| Compound | System | Functional | Remark | Minimum Ru–Al bond length [Å] | Longest Ru–Al bond [Å] | Minimum Ru–Ru bond length [Å] | Longest Ru–Ru bond length [Å] | Surface–adsorbate Ru–Mo bond length [Å] |
|---|---|---|---|---|---|---|---|---|
| bare, unpassivated (110) RuAl | surface Ru atom (bonded to 6 Al and 4 Ru, and to Mo of the adsorbate; level with the adsorbate-free surface's top heavy atom) beside reacted MoOCl4 (split into Cl3MoO (on Al and Ru) and Cl (on Al and Ru)), coverage 1.00 per nm² | r2SCAN+rVV10 | other products may be lower | 2.53 | 2.77 | 2.69 | 3.04 | 2.30 |